Computed values

RPBE on r2SCAN+rVV10 geometries gives a wurtzite Al₀.₆₇Sc₀.₃₃N(0001) capacitor with short-circuited Pt(111) electrodes (8 cation planes, ordered alloy with zigzag minority-cation chains, fcc Pt in-plane strained to the film, abrupt interfaces and one domain, metal atoms of the top electrode's first plane replaced by Al, polarization pointing out of the film at the top interface) (remark: not checked against measurements; an electrode reconstructed) a ΔΦB,n,top relative to the unmodified interface of -0.77 eV.